DFT results

At the ωB97M-V//ωB97X-D3(BJ) level, gaseous AgI (name: silver monoiodide) shows an energy of the relaxed cation relative to the cation at the neutral geometry of -0.07 eV and an anion relaxation energy (E_relaxed − E_neutral geometry) of -0.12 eV.

At the ωB97M-V//ωB97X-D3(BJ) level, gaseous Ir(MeCp)(cod) (name: (1,5-cyclooctadiene)(methylcyclopentadienyl)iridium) shows an energy of the relaxed cation relative to the cation at the neutral geometry of -0.57 eV.